DFT results

RuCp2 adsorbed on bare Ir(111), coverage 0.98 per nm², intact / r2SCAN+rVV10 (remark: partly dissociated, with a bond stretched by over 18%; at best metastable, as a reacted form is lower in r2SCAN+rVV10) / shortest bond from adsorbate Ru to surface Ir 2.60 Å / shortest bond from adsorbate C to surface Ir 2.10 Å / shortest bond from adsorbate H to surface Ir 1.94 Å / largest change in Ru–C bond distance upon adsorption 0.719 Å / largest C-C bond length change upon adsorption 0.088 Å / largest change in C–H bond distance upon adsorption 0.074 Å